Compound	Case	Theory	Remark	Result
NH adsorbed on α-cristobalite SiO2(101) with 2.4 OSiMe3 and 2.4 OH per nm²	coverage 0.61 per nm², intact	r2SCAN+rVV10	one of several forms of this termination; at best metastable, as a reacted form is lower in r2SCAN+rVV10	substrate deformation energy E_def,sub 0.10 eV; adsorbate deformation energy 0.00 eV; interaction energy of the strained adsorbate and surface in the distortion/interaction analysis -0.54 eV; ΔEc,nl on adsorption (nonlocal dispersion term) -0.13 eV; zero-point energy change upon adsorption (ΔZPE) 0.07 eV; largest harmonic wavenumber of the adsorbed species 3309 cm^-1
WOF4/hydroxylated α-Al2O3(0001), bridging OH density 15.3 nm⁻²	coverage 0.73 per nm², intact	r2SCAN+rVV10	-	substrate deformation energy E_def,sub 0.65 eV; adsorbate deformation energy 0.48 eV; interaction energy of the strained adsorbate and surface in the distortion/interaction analysis -2.56 eV; ΔEc,nl on adsorption (nonlocal dispersion term) -0.35 eV; zero-point energy change upon adsorption (ΔZPE) 0.02 eV; largest harmonic wavenumber of the adsorbed species 1049 cm^-1
Ti(OMe)4 adsorbed on Si(100)-(2×1), with one OH and one H on each dimer, and every OH on the same side of the row	coverage 0.85 per nm², intact	r2SCAN+rVV10	at best metastable, as a reacted form is lower in r2SCAN+rVV10	substrate deformation energy E_def,sub 0.12 eV; adsorbate deformation energy 0.39 eV; interaction energy of the strained adsorbate and surface in the distortion/interaction analysis -1.57 eV; ΔEc,nl on adsorption (nonlocal dispersion term) -0.45 eV
HfCp(NMe2)3 adsorbed on a free monolayer of h-BN	coverage 0.74 per nm², intact	r2SCAN+rVV10	-	substrate deformation energy E_def,sub 0.01 eV; adsorbate deformation energy 0.09 eV; interaction energy of the strained adsorbate and surface in the distortion/interaction analysis -0.75 eV; ΔEc,nl on adsorption (nonlocal dispersion term) -0.54 eV
adsorption system of N2 on hydroxylated Y2O3(111) (bixbyite), 3.1 bridging OH nm^-2	coverage 0.52 per nm², intact	r2SCAN+rVV10	-	substrate deformation energy E_def,sub 0.00 eV; adsorbate deformation energy 0.00 eV; interaction energy of the strained adsorbate and surface in the distortion/interaction analysis -0.27 eV; ΔEc,nl on adsorption (nonlocal dispersion term) -0.11 eV; zero-point energy change upon adsorption (ΔZPE) 0.03 eV; largest harmonic wavenumber of the adsorbed species 2413 cm^-1
Co(CO)3(NO) adsorbed on bare RuAl(110)	coverage 1.00 per nm², intact	r2SCAN+rVV10	at best metastable, as a reacted form is lower in r2SCAN+rVV10	substrate deformation energy E_def,sub 0.59 eV; adsorbate deformation energy 3.49 eV; interaction energy of the strained adsorbate and surface in the distortion/interaction analysis -8.17 eV; ΔEc,nl on adsorption (nonlocal dispersion term) -0.70 eV
WF6 on the chlorinated monoclinic HfO2 (-111) surface (Cl: 2.3 terminal, 6.9 bridging per nm²)	coverage 0.76 per nm², intact	r2SCAN+rVV10	-	substrate deformation energy E_def,sub 0.00 eV; adsorbate deformation energy 0.00 eV; interaction energy of the strained adsorbate and surface in the distortion/interaction analysis -0.32 eV; ΔEc,nl on adsorption (nonlocal dispersion term) -0.24 eV
atomic F adsorbed on chlorinated rutile TiO2(110), with 2.6 terminal Cl and 2.6 bridging Cl per nm²	coverage 0.87 per nm²	r2SCAN+rVV10	a bond of the surface opens	substrate deformation energy E_def,sub 3.16 eV; interaction energy of the strained adsorbate and surface in the distortion/interaction analysis -6.52 eV; ΔEc,nl on adsorption (nonlocal dispersion term) -0.13 eV; zero-point energy change upon adsorption (ΔZPE) 0.06 eV; largest harmonic wavenumber of the adsorbed species 525 cm^-1
HCl adsorbate on (2×1)-reconstructed diamond(100) terminated by one H per surface dimer atom	coverage 0.99 per nm², intact	r2SCAN+rVV10	-	substrate deformation energy E_def,sub 0.00 eV; adsorbate deformation energy 0.00 eV; interaction energy of the strained adsorbate and surface in the distortion/interaction analysis -0.17 eV; ΔEc,nl on adsorption (nonlocal dispersion term) -0.10 eV; zero-point energy change upon adsorption (ΔZPE) 0.02 eV; largest harmonic wavenumber of the adsorbed species 2903 cm^-1
RuCpEt(CO)2 adsorbed on TiN(111), with a full layer of NH in the places of the next N	coverage 1.08 per nm², intact	r2SCAN+rVV10	an idealized termination	substrate deformation energy E_def,sub 0.04 eV; adsorbate deformation energy 0.01 eV; interaction energy of the strained adsorbate and surface in the distortion/interaction analysis -0.75 eV; ΔEc,nl on adsorption (nonlocal dispersion term) -0.55 eV
AlMe2Cl adsorbed on 4H-SiC(0001), with one H on each top Si atom	coverage 1.02 per nm², intact	r2SCAN+rVV10	-	substrate deformation energy E_def,sub 0.01 eV; adsorbate deformation energy 0.04 eV; interaction energy of the strained adsorbate and surface in the distortion/interaction analysis -0.43 eV; ΔEc,nl on adsorption (nonlocal dispersion term) -0.27 eV
2-butyne adsorbed on bare Cu(111)	coverage 1.14 per nm², intact	r2SCAN+rVV10	-	substrate deformation energy E_def,sub 0.15 eV; adsorbate deformation energy 3.25 eV; interaction energy of the strained adsorbate and surface in the distortion/interaction analysis -5.06 eV; ΔEc,nl on adsorption (nonlocal dispersion term) -0.43 eV